In2Ga3AlP6 [C2]
functional: PBE+D3
calculated energy band gap: 1.36 eV

TiCo4Al [F-43m], Pb substituting for Al, 1 in 4
functional: r2SCAN
electronic density of states near the Fermi level (within about 0.4 eV): 0.981 states/eV per atom
spin polarization around the Fermi energy: -42.25 %
largest on-site spin moment: 1.488 μ_B

MgBi, (11-20)-oriented film, t ≈ 9 Å, outermost Mg atoms replaced with Cd
functional: PBEsol
electron work function: 3.87 eV

tetragonal Si8Ge3C5 [#119]
functional: PBEsol
atomic volume: 13.7 Å3/atom

GaAl [Pm]
functional: PBEsol
a: 4.960 Å
unit cell dimension b: 2.920 Å
length of lattice vector c: 9.412 Å

HfTaNbC3 [P-3m1]
functional: WC
electronic density of states near the Fermi level (within about 0.4 eV): 0.275 states/eV per atom

trigonal ZrSnS3Se [#156], neutral antisite sulfur on the selenium sublattice, 24-atom host supercell, chemical potentials taken from the elemental phases
functional: LDA
remark: doubtful: it includes the strain energy of another functional's geometry
E_form: -0.48 eV

HfIr3, (111)-oriented film, t ≈ 9 Å, outermost Hf atoms replaced with Zr
functional: LDA
electronic density of states near the Fermi level (within about 0.2 eV): 1.095 states/eV per atom

Nb2TaMoS4Se4, two-dimensional (2D) nanosheet
functional: GFN1-xTB (tight binding)
electronic density of states near the Fermi level (within about 0.4 eV): 0.692 states/eV per atom

In2Ga2P3Bi [Cm], (010) surface, 6.1 Å film
functional: PBEsol
calculated energy band gap: 0.18 eV

WGeSi [Cmcm], (001) surface, 6.9 Å film
functional: PBE
calculated energy band gap: 0.00 eV

monoclinic Zn2Al3 (001) [#12], 11.9-Å-thick slab
functional: PBEsol
mean nearest-neighbor separation: 2.737 Å
z_max − z_min of the slab's atomic positions: 10.73 Å
shortest interatomic distance: 2.730 Å